Calculated properties

1. zinc-blende gallium mononitride (space group F-43m): LDA relative permittivity ε$_{r}$ (electronic contribution, averaged over directions) 5.760, static refractive index n(0) averaged over directions 2.400, Δn (n$_{e}$ − n$_{o}$) 0.000 [lab value: electronic permittivity 5.35 (zinc blende, single crystal, 300 K), refractive index 2.3 (zinc blende, infrared)]
2. Ta5Nb5Mn2 (space group Pmmm), 1 + 1 superlattice: PBEsol formation energy from the elements -0.02 eV atom⁻¹
3. Mo$_{2}$RhCo (space group Pmmn): r2SCAN mean atomic volume 13.6 Å3/atom
4. MgZrO3 (space group R3c): r2SCAN volumetric mass density 4.736 g cm⁻³, average nearest-neighbour interatomic distance 2.041 Å, unit-cell parameter a 5.284 Å, lattice parameter c 14.23 Å, mean interatomic distance between zirconium and its 3 nearest neighbouring atoms 2.040 Å
5. LaScZr$_{2}$P$_{4}$ (space group P2/m), (1,1) superlattice: PET-OMat-S (machine-learned potential) bulk elastic modulus 102 GPa
6. A15 V$_{3}$Pt: rev-vdW-DF2 (remark: doubtful: it includes the strain energy of another functional's geometry) formation energy from the elements -0.45 eV atom⁻¹
7. HfBiSb (space group P4/nmm), (1,1) superlattice: vdW-DF-cx (remark: doubtful: it includes the strain energy of another functional's geometry) formation energy from the elements -0.20 eV atom⁻¹
8. Mg$_{4}$CoCu$_{3}$ (space group P4/mmm): LDA formation energy from the elements 0.01 eV atom⁻¹
9. Ta$_{2}$MoFe (space group P4/mmm): LDA VRH Poisson's ratio 0.348, polycrystalline longitudinal sound velocity 5.064 km/s, S-wave velocity of the polycrystalline material 2.444 km/s, Debye temperature from elastic wave velocities 333.4 K
10. U$_{2}$AsPS$_{2}$ (space group P4/nmm), (2,2) superlattice: PET-OMat-S (machine-learned potential) mean atomic volume 19.3 Å3/atom
11. TiTaCu (space group P4/nmm): SevenNet-l3i5 (machine-learned potential) stiffness matrix element C44 51.44 GPa, max. Γ phonon freq. (computed cell) 252.4 cm⁻¹, VRH Poisson's ratio 0.406, polycrystalline longitudinal sound velocity 4.583 km/s, S-wave velocity of the polycrystalline material 1.826 km/s, Debye temperature from elastic wave velocities 244.8 K
12. V$_{4}$MnCrAl$_{2}$ (space group P-4m2), (1,1) superlattice: r2SCAN formation energy from the elements -0.10 eV atom⁻¹
13. MgAuB$_{4}$ (space group P6/mmm), (2,2) superlattice: HSE06 calculated VBM–CBM gap 0.00 eV
14. Ba2AlGaSn2H2 (space group P3m1), 2 + 2 superlattice: r2SCAN+D3(BJ) (remark: doubtful: it includes the strain energy of another functional's geometry) formation energy from the elements -0.63 eV atom⁻¹
15. AgCuAs2S2 (space group Pmc21), m/n superlattice, m = 1, n = 1: HSE06 (remark: doubtful: it includes the strain energy of another functional's geometry) formation energy from the elements -0.18 eV atom⁻¹
16. 1T-chromium ditelluride: rVV10 formation energy from the elements -0.13 eV atom⁻¹